First-principles data

Crystal, System, Method, Remark, Result
clean (110) surface of tungsten, "reaction AlMe2(OiPr) → AlMe(OiPr)* + Me* (AlMe2(OiPr) = isopropoxodimethylaluminium) at a full inhibitor layer of (dimethylamino)trimethylsilane (bound by SiMe3(NMe2) → SiC5H14N* + ½ H2; 2.0 per nm²), 1.48 nm² periodic slab model", optB88-vdW//r2SCAN+rVV10, "not checked against measurements; from a constrained structure, not a true saddle; the top may be a constrained point on the way into the layer", "transition-state energy (relative to the separated reactants) -0.01 eV; shift of the transition-state energy by the inhibitor (inhibited less uninhibited surface, each at its best site) 2.53 eV"
clean (0001) surface of ruthenium, "reaction Hf(NMe2)4 → C8H23HfN4* + H* (by C-H scission; Hf(NMe2)4 = tetrakis(dimethylamido)hafnium) at a full inhibitor layer of diethyl sulfide (bound by Et2S → C2H5S* + C2H5*; 2.5 per nm²), less one molecule per cell,, 1.57 nm² periodic slab model", optB88-vdW//r2SCAN+rVV10, "not checked against measurements; the inhibitors move aside, over an unknown barrier", "transition-state energy (relative to the separated reactants) -0.58 eV; activation barrier (from the adsorbed state) 0.78 eV; shift of the transition-state energy by the inhibitor (inhibited less uninhibited surface, each at its best site) 2.15 eV"
non-crystalline Si2N2O, "reaction Si-O + H2O → Si-OH + H-O of one molecule with one Si-O bond, scissile bond of 1.63 Å chosen to give a low-energy transition structure, attacked Si center bearing 3 O and 1 N, departing O 2-fold coordinated by Si with a bond angle of 120°", r2SCAN on r2SCAN+rVV10 geometries, "barely checked against measurements; a learned potential made the glass; probably about 0.2 eV too low, to judge by coupled cluster on molecules; the attacked bond doesn't fully break", transition-state energy (relative to the free gas and the empty glass) 0.12 eV; activation barrier (from the molecule's lowest state beside the bond) 0.55 eV
amorphous Al2O3 film surface with an areal OH density of 7.2/nm², "reaction [C2H5O]* + Ru(tmm)(CO)3 → [C2H5O]Ru(tmm)(CO)2* + CO (Ru(tmm)(CO)3 = tricarbonyl(trimethylenemethane)ruthenium) at a full inhibitor layer of ethanol (bound by EtOH + OH* → C2H5O* + H2O; 5.4 per nm²), 1.11 nm² periodic slab model", ωB97M-V//r2SCAN+rVV10, not checked against measurements; one patch of a glass that a learned potential made; the slab has a lower form, transition-state energy (relative to the separated reactants) 1.30 eV; activation barrier (from the adsorbed state) 1.95 eV; reaction energy (from the separated reactants to the adsorbed products) 1.07 eV; reaction energy (from the separated reactants to the separated products) 1.08 eV
amorphous Si3N4 with 4.3 NH2 and 4.3 NH per nm², "reaction N-H* + MoO2Cl2 → N-MoO2Cl* + HCl at a full inhibitor layer of acetic acid (bound by AcOH + NH2* → C2H3O2* + NH3; 4.3 per nm²), less one molecule per cell,, 1.16 nm² cell", rev-vdW-DF2//r2SCAN+rVV10, not checked against measurements; its edge-sharing tetrahedra may be unusually reactive; one patch of a glass that a learned potential made; the slab has a lower form, transition-state energy (relative to the separated reactants) 0.07 eV; activation barrier (from the adsorbed state) 1.14 eV; reaction energy (from the separated reactants to the adsorbed products) -0.29 eV; reaction energy (from the separated reactants to the separated products) 0.07 eV
bare TiN(100), "reaction Mo(cht)(CO)3 → C10H7MoO3* + H* (by C-H scission, with the H going to the surface's N; Mo(cht)(CO)3 = tricarbonyl(cycloheptatriene)molybdenum), 1.16 nm² cell", rev-vdW-DF2//r2SCAN+rVV10, r2SCAN+rVV10 missed its lab check on barriers, transition-state energy (relative to the separated reactants) -0.06 eV
amorphous HfO2 film surface with an areal OH density of 6.7/nm², "reaction O-H* + Hf(OtBu)4 → O-Hf(OtBu)3* + tBuOH (Hf(OtBu)4 = tetrakis(tert-butoxo)hafnium) at a full inhibitor layer of (dimethylamino)trimethylsilane (bound by SiMe3(NMe2) + H* → SiC3H9* + C2H7N; 2.5 per nm²), less one molecule per cell,, 1.19 nm² periodic slab model", ωB97M-V//r2SCAN+rVV10, not checked against measurements; one patch of a glass that a learned potential made, "transition-state energy (relative to the separated reactants) 0.12 eV; shift of the transition-state energy by the inhibitor (inhibited less uninhibited surface, each at its best site) 2.24 eV; reaction energy (from the separated reactants to the adsorbed products) -0.25 eV; reaction energy (from the separated reactants to the separated products) -0.47 eV"
"amorphous MoO3, OH coverage 4.1 nm⁻² (native MoOx model)", "reaction O-H* + Ru(dmpd)2 → O-Ru(dmpd)* + Hdmpd (Ru(dmpd)2 = bis(2,4-dimethylpentadienyl)ruthenium), 1.46 nm² periodic slab model", rev-vdW-DF2//r2SCAN+rVV10, "r2SCAN+rVV10 missed its lab check on barriers; from a constrained structure, not a true saddle; one patch of a glass that a learned potential made", transition-state energy (relative to the separated reactants) 0.01 eV